Simulation summary

## TaSc$_3$O$_7$ (space group No. 20), under biaxial strain of -1% in the (001) plane
MACE-MPA-0 (machine-learned potential) results
energy relative to the unstrained structure: 1.960 meV/atom
average in-plane stress (tensile positive): -2.655 GPa

## PbCsBr$_2$I (space group No. 38)
GGA-PBEsol results
ΔE$_f$: -1.32 eV/atom

## LiAuTe (space group Fddd), +1.5% uniaxial strain along [010]
DFT-LDA results
calculated direct gap E$_g$,dir: 1.626 eV

## PbCd$_2$GeO$_6$ (space group No. 146)
PET-OMat-S (machine-learned potential) results
cell volume per atom: 12.7 Å3/atom